Computed values

## reaction Ni(Me-amd)2* → Ni(Me-amd)* + Me-amd* on Ni-terminated δ-Ni2Si(100) (axes b < a < c) precovered with 6.4 CH3 per nm², 1.57 nm² cell, Me-amd: N,N'-dimethylacetamidinate
optB88-vdW//rev-vdW-DF2 results
remark: the same calculation in rev-vdW-DF2 missed its lab check on clean surfaces' barriers; the surface itself rearranges; the layer rearranges into a higher form than its reference, and a lower one may exist; the barrier may be too high, as the path starts above the reactants' lowest state; the saddle has no imaginary mode on a rigid slab; DFT didn't follow the whole path; the saddle is mainly another motion than the bond's breaking
activation barrier relative to the adsorbed reactant: 0.85 eV

## (CH3)3CNH2(ads) → CH3C(CH2)(CH3)NH2(ads) + H(ads) on TiN(100) with mixed N/Ti termination
optB88-vdW//rev-vdW-DF2 results
remark: the same calculation in rev-vdW-DF2 missed its lab check
activation barrier relative to the adsorbed reactant: 1.42 eV
TS energy vs. gas-phase reactant: 0.23 eV

## H–O bond scission of OH* to H* + O* over the Si termination of tetragonal WSi2(112)
optB88-vdW//rev-vdW-DF2 results
remark: the same calculation in rev-vdW-DF2 missed its lab check; the surface itself rearranges
activation barrier relative to the adsorbed reactant: 1.44 eV

## CH2C(O)CHCO* → CH2C(CH)O* + CO* on Ni(111)
RPBE//rev-vdW-DF2 results
activation barrier relative to the adsorbed reactant: 0.52 eV

## Ti–Cl bond cleavage in adsorbed TiCl, leaving Ti* and Cl*, on Al3Ti(110) with Al termination
r2SCAN+rVV10//rev-vdW-DF2 results
remark: the same calculation in rev-vdW-DF2 missed its lab check
activation barrier relative to the adsorbed reactant: 1.12 eV

## the reaction NO* → N* + O* on Al-terminated RuAl(100)
r2SCAN+rVV10//rev-vdW-DF2 results
remark: the same calculation in rev-vdW-DF2 missed its lab check
activation barrier relative to the adsorbed reactant: 0.05 eV

## elementary step MoOI* + * → MoI* + O* on Mo(110)
r2SCAN+rVV10//rev-vdW-DF2 results
remark: the same calculation in rev-vdW-DF2 missed its lab check
activation barrier relative to the adsorbed reactant: 0.40 eV

## elementary step CF2O* + * → CFO* + F* on Cu(111)
rev-vdW-DF2 results
remark: this method missed its lab check
activation barrier relative to the adsorbed reactant: 0.48 eV
TS energy vs. gas-phase reactant: 0.31 eV

## the reaction SiCl3CH3* → CH3* + SiCl3* on Si-terminated C49-TiSi2(021) (axes a < c < b)
rev-vdW-DF2 results
remark: this method missed its lab check
activation barrier relative to the adsorbed reactant: 1.71 eV
TS energy vs. gas-phase reactant: 1.33 eV

## MoO(NH)* → MoON* + H* on the Mo/N-terminated β-Mo2N(001) surface
rev-vdW-DF2 results
remark: this method missed its lab check
activation barrier relative to the adsorbed reactant: 1.61 eV

## elementary step cyclo[CH(SiI2)CHCHCHCH]* → cyclo[CH(SiI)CHCHCHCH]* + I* over Si-terminated IrSi(011) (lattice parameters b < a < c)
r2SCAN+rVV10//rev-vdW-DF2 results
remark: the same calculation in rev-vdW-DF2 missed its lab check
activation barrier relative to the adsorbed reactant: 0.18 eV

## reaction chain-C6* → CCCCC* + C* on Al/Co-terminated CoAl(110), chain-C6: a chain of bare carbon atoms
optB88-vdW//rev-vdW-DF2 results
remark: the same calculation in rev-vdW-DF2 missed its lab check
activation barrier relative to the adsorbed reactant: 1.47 eV

## cleavage of fluorine from surface-bound SiF3, with SiF2 and F both staying adsorbed, on Mo5Si3(110) terminated by silicon
rev-vdW-DF2 results
remark: this method missed its lab check
activation barrier relative to the adsorbed reactant: 0.57 eV

## reaction Co(CH3CH(CH3)NCHCNCH(CH3)CH3)(iPr-dad)* → Co(iPr-dad)* + CH3CH(CH3)NCHCNCH(CH3)CH3* on Si-terminated CoSi2(111), iPr-dad: 1,4-diisopropyl-1,4-diazabutadiene
rev-vdW-DF2 results
remark: this method missed its lab check; close to its periodic image, so may depend on the cell's size; the barrier may be too low, as DFT didn't follow the whole path; the barrier may be far too high, as the path may not begin at the reactant's lowest pose; DFT didn't follow the whole path
activation barrier relative to the adsorbed reactant: 0.77 eV

## the reaction ScBr3* → ScBr2* + Br* on Al/Sc-terminated Al3Sc(111)
rev-vdW-DF2 results
remark: this method missed its lab check
activation barrier relative to the adsorbed reactant: 0.79 eV
TS energy vs. gas-phase reactant: -2.42 eV

## CH3CH(CH3)NCCH(ads) → CH3C(CH3)NCCH(ads) + H(ads) on CoSi(100) with mixed Co/Si termination
rev-vdW-DF2 results
remark: this method missed its lab check
activation barrier relative to the adsorbed reactant: 1.04 eV